DFT results

Task: estimate the LAK result for the (001) surface of Li4NF (I41/a, No. 88) (d_slab = 7.4 Å) (remark: doubtful: it includes the strain energy of another functional's geometry).
Answer: surface energy 0.8 J/m2

Q: What does GGA-PBE give for the (010) surface of ordered Ta0.5Nb0.5P2 (Cm, No. 8) (d_slab = 4.9 Å)?
A: The surface energy is 1.9 J/m2.

Q: What does MACE-MPA-0 (machine-learned potential) give for the (100) surface of Ni3Sn (Pmmn) (4.2 Å film)?
A: The surface energy is 1.3 J/m2.

Task: estimate the GGA-PBE result for the (100) surface of LiP5 (Pna21) (5.2 Å film).
Answer: surface energy 0.6 J/m2

Q: What does GGA-PBE give for the (001) surface of magnesium oxide (MgO) (d_slab = 10.5 Å) (remark: doubtful: it includes the strain energy of another functional's geometry)?
A: The surface energy is 0.8 J/m2.
As measured, it has a surface energy of 1.2 J/m² (rock-salt, (001) face).

Task: estimate the r²SCAN result for the (110) surface of rock-salt YSb (Fm-3m) (8.7 Å film) (remark: doubtful: it includes the strain energy of another functional's geometry).
Answer: surface energy 1.1 J/m2

Task: estimate the GGA-PBE result for the (11-20) surface of TaMoCN (P3m1, No. 156) (d_slab = 4.4 Å).
Answer: surface energy 2.7 J/m2

Task: estimate the MACE-MPA-0 (machine-learned potential) result for the (11-20) surface of tin carbide (SnC) (P3m1, No. 156) (d_slab = 7.2 Å).
Answer: surface energy 0.7 J/m2

Q: What does DFT-LDA give for the (11-20) surface of ordered Hg0.5Zn0.5S (P3m1, No. 156) (d_slab = 7.9 Å) (remark: doubtful: it includes the strain energy of another functional's geometry)?
A: The surface energy is 0.5 J/m2.

Q: What does r2SCAN+D4 give for the (100) surface of InAl2Sb3 (I-4m2, No. 119) (d_slab = 6.7 Å) (remark: doubtful: it includes the strain energy of another functional's geometry)?
A: The surface energy is 0.7 J/m2.

Task: estimate the PET-MAD-S 1.6 (machine-learned potential) result for the (010) surface of Pd2Pt4Ge3 (Amm2, No. 38) (d_slab = 11.6 Å).
Answer: surface energy 1.4 J/m2

Q: What does WC give for the (010) surface of TaNbWC3 (Imm2, No. 44) (d_slab = 4.4 Å) (remark: doubtful: it includes the strain energy of another functional's geometry)?
A: The surface energy is 1.8 J/m2.

Task: estimate the GGA-PBE result for the (001) surface of testibiopalladite (PdSbTe) (d_slab = 13.3 Å).
Answer: surface energy 0.4 J/m2

Q: What does optB86b-vdW give for the (001) surface of Co2CuAl (C2/c, No. 15) (d_slab = 8.3 Å) (remark: doubtful: it includes the strain energy of another functional's geometry)?
A: The surface energy is 1.8 J/m2.

Q: What does PET-OMAD-S (machine-learned potential) give for the (11-20) surface of Ge4SiC3 (P3m1, No. 156) (d_slab = 8.4 Å)?
A: The surface energy is 1.0 J/m2.

Task: estimate the PET-OMAD-S (machine-learned potential) result for the (001) surface of W2MoSi6 (C222, No. 21) (d_slab = 13.3 Å).
Answer: surface energy 1.9 J/m2